Computed values

When CCl₂Se₄ [Pna2₁, orthorhombic] is calculated with r2SCAN+D3(BJ) (remark: doubtful: it relaxed to a cell whose proportions differ from the given one's by over 8%), the atomic volume is 25 Å^3/atom.
When Ga₄PAsBiSb [Pm, monoclinic] is calculated with r2SCAN, the atomic volume is 26 Å^3/atom.
We ran PET-OMat-S (machine-learned potential) on NbW3Mo [Fmm2] (at 6 GPa) and found that its atomic volume is 16 Å^3/atom.
We ran PET-MAD-S 1.6 (machine-learned potential) on Ge₄S₂SeTe [R3m, rhombohedral] (ordered R3m structure with 30% unlike-atom pairs) and found that its atomic volume is 23 Å^3/atom.
We ran PBEsol on Cu₂CaGeS₂Se₂ [C2, monoclinic] and found that its atomic volume is 22 Å^3/atom.
When ScAuLiAl [F-43m, cubic] is calculated with BLYP, the atomic volume is 17 Å^3/atom.
We ran r2SCAN on CuPTe₃ [P4₂/mnm, tetragonal] and found that its atomic volume is 28 Å^3/atom.
When Sc2YAlN4 [P4mm] is calculated with PBEsol (remark: doubtful: it relaxed to a cell whose proportions differ from the given one's by over 8%), the atomic volume is 12 Å^3/atom.
We ran PBEsol on YSc₄Ir₅ [P4/mmm, tetragonal] ((001)-plane biaxial strain: +2.4%) and found that its atomic volume is 17 Å^3/atom.
We ran HSE06 on LaY₃Hf₄O₁₄ [R-3m, rhombohedral] and found that its atomic volume is 13 Å^3/atom.
We ran PBEsol on MnFeIn [Pnma, orthorhombic] and found that its atomic volume is 15 Å^3/atom.
When W₃TaB₄ [Amm2, orthorhombic] is calculated with PET-MAD-S 1.6 (machine-learned potential), the atomic volume is 11 Å^3/atom.